Computed values

With r2SCAN meta-GGA, we obtain for BaCu3O5Sb (space group C2/c, monoclinic) a theoretical Eg (direct) of 0.24 eV.
Calculations on C5Cr12Ti12 (space group F-43m, cubic) with r2SCAN meta-GGA yield a ρ of 5.36 g cm⁻³, a decomposition energy (negative if stable) of 162 meV/atom, a cohesive energy Ec of 4.92 eV per atom and a total DOS at the Fermi energy of 0.39 per eV per atom.
With the RPA on the volume (on r²SCAN's orbitals), we obtain for Ba2LaO6Pa (space group Fm-3m, cubic) a V0 (RPA) of 18.53 Å^3/atom.
With PBEsol+DMFT at 600 K with a fixed double counting, we obtain for Co2Mn3Ti5 (space group R-3m, rhombohedral) (double counting: fixed, bands: pbesol, kelvin: 600) a share of the density of states projected onto magnetic ions at the poorer gap edge in dynamical mean-field theory (0 if there is no gap or a wide band sets it) of 0.00 %.